ordered Zn0.5Cd0.5Te (P-4m2, #115); PBE+D3(BJ); E_form: -0.34 eV/atom
As4Co3Ni3P2 (Cm, #8); GGA-PBEsol; E_form: -0.43 eV/atom